DFT results

At the r²SCAN + Landauer transport level, Zn at the (310)[001] Σ5 STGB of bcc Mo (substituting for Mo, 6.37 solute atoms per nm²) (remark: this method missed its lab check on pure metals' clean boundaries; the solute changed the boundary's structure; may not be converged) shows an increase in resistance-area product over the clean boundary of 0.613 fΩ m², a specific resistance (resistance × area) of 1.28 fΩ m², an electron reflection coefficient R (mean) of 61.1 % and an area-normalised Landauer conductance, G/A of 0.4772 ×10¹⁵ S/m².

According to HSE06 on r²SCAN geometries, an O atom (bonded to 2 In and 1 Ga; 2.77 Å from the defect) at an O vacancy holding one H (charge +1; as H on metal; the missing O was bonded to 4 In; nearest metals In at 2.1 Å, In at 2.3 Å, In at 2.5 Å, In at 2.6 Å and Ga at 3.3 Å) in amorphous In-Ga-Zn oxide (In:Ga:Zn = 4:1:1) (remark: such values missed their lab check; a learned potential made the glass) has a ¹⁷O quadrupolar coupling constant C_Q of 5.97 MHz.

At the PBEsol ΔSCF on r²SCAN+rVV10 geometries level, a Sb atom (in C2H6OSSb; bonded to O and S, and to O of the surface) of the adsorbed product of the step O-Sb(OEt)2* + H2S → O-Sb(OEt)(SH)* + EtOH (earlier: Sb(OEt)3 binds at O-H and loses OEt as EtOH) on α-cristobalite SiO2(101) surface with 4.9 single silanol groups per nm² (coverage 0.61 per nm²) (remark: its lab check passed, but had no case like this; its calibration, in a metal, may not carry over; the product may have lower forms; less sure, as electrons probably drifted into a level that the hole pulls down) shows a Sb 3d5/2 BE (vs. E_vac of the adsorbate-free surface, one-point calibration to experiment) of 536.13 eV.

At the r²SCAN+rVV10+SOC level, P on Se's site in free-standing monolayer WSe2 (2H) under 4% biaxial tension (remark: such values missed their lab check) shows a (+1/0) charge transition level above the VBM of -0.34 eV, a (+1/0) charge transition level below the CBM of 1.30 eV, a (+1/0) charge transition level relative to the vacuum level of -5.60 eV, a (0/−1) charge transition level above the VBM of 0.46 eV, a (0/−1) charge transition level below the CBM of 0.50 eV and a (0/-1) charge transition level relative to the vacuum level of -4.80 eV.

At the LDA level, perovskite BaTiO3 with 2 La for Ba and 2 Ga for Ti in 8 formula units (one quasi-random cell, stress-free, space group Cm, pseudocubic axes a ≤ b ≤ c) (remark: the same calculation in PBEsol on the r2SCAN+rVV10 structure missed its lab check) shows an optical relative permittivity parallel to a of 6.07, a high-frequency dielectric constant along b of 5.99 and a high-frequency dielectric constant along c of 5.99.

According to PBEsol ΔSCF on HSE06 geometries, an Al atom (bonded to 4 N at 1.84 to 2.21 Å; 2.7 Å from the defect's centre; 0.8 Å into the Al0.25Ga0.75N from the interface at the Ga face (0001) of GaN) at an N vacancy (charge +3; 3.5 Å into the Al0.25Ga0.75N from the interface at the Ga face (0001) of GaN) in a stack of epitaxial Al0.25Ga0.75N on GaN(0001) with no misfit strain relaxation (remark: atoms' shifts narrowly missed their lab check; one small model of the interface; the alloy is an ordered stand-in; the frozen core made Al's shifts 12% off in test molecules) has an Al 2p binding energy shift referenced to the average in the interior of defect-free Al0.25Ga0.75N of 1.46 eV, an initial-state part of ΔEB(Al 2p) w.r.t. the mean EB of interior sites in Al0.25Ga0.75N with the defect absent of 1.50 eV and a screening contribution to the Al 2p core-level shift, referenced to the average inside the Al0.25Ga0.75N without the defect of -0.04 eV.

According to r2SCAN, an In atom (with a share of the trapped electrons; neighbours O at 2.06, 2.14, 2.15, 2.24 and 2.28 Å; nearest metal In at 3.04 Å; 2.02 Å from the defect) at an O vacancy (charge 0; the missing O was bonded to 4 In; nearest metals In at 1.9 Å, In at 2.0 Å, In at 2.4 Å, In at 2.5 Å and In at 3.6 Å) in amorphous In2O3 (remark: not checked against measurements; a learned potential made the glass; it may ionize in a larger cell; with the core hole its sign may differ) has an initial-state In 1s binding energy relative to the average for indium in the defect-free film of 0.01 eV and an initial-state In 1s core-level binding energy shift relative to the same atom in the defect-free structure of 0.31 eV.

According to r²SCAN ΔSCF, the metal atom (of those within 4 Å) whose 1s level changes most at interstitial H (charge +1) in amorphous In-Ga-Zn oxide (In:Ga:Zn = 1:1:2) (remark: not checked against measurements; a learned potential made the glass; some sites include a lasting rearrangement of the glass) has a 1σ spread of the Ga 2p core-level binding-energy shift over 11 sites where that atom is Ga of 0.20 eV, a 1σ spread of the In 3d core-level binding-energy shift over 6 sites where that atom is In of 0.25 eV and a 1σ spread of the Zn 2p core-level binding-energy shift over 17 sites where that atom is Zn of 0.28 eV.

At the r2SCAN level, the 24 Ga atoms in indium gallium oxide (amorphous, 2 In per 1 Ga) (defect-free, quenched sample 5) (remark: such values missed their lab check; a learned potential made the glass) shows a mean absolute ⁷¹Ga NQCC (C_Q) over all Ga nuclei of 18.1 MHz, a mean gallium-71 quadrupolar coupling magnitude C_Q for the 10 atoms with 4 oxygen nearest neighbours of 20.1 MHz and a mean gallium-71 quadrupolar coupling magnitude C_Q for the 13 atoms with 5 oxygen nearest neighbours of 17.0 MHz.

According to PBEsol on r²SCAN geometries, substitutional Y on the Ti site in hexagonal TiB2 (space group P6/mmm, no. 191) (remark: not checked against measurements; may not be converged with the cell's size) has a heat of solution of yttrium (references: bulk Y and bulk Ti) of 2.84 eV.

At the LDA on PBEsol geometries level, non-crystalline Mo60Si15O25 (melt-quenched) (remark: a learned potential made the glass) shows an electronic density of states at the Fermi energy of 0.54 states/(eV atom).

According to r²SCAN+rVV10//rev-vdW-DF2, acac adsorbed on Al-terminated NiAl(100) (acac: acetylacetonate) (remark: the same calculation in rev-vdW-DF2 missed its lab check) has a reaction energy to form it from the gases CH4, H2O and H2 of 2.25 eV.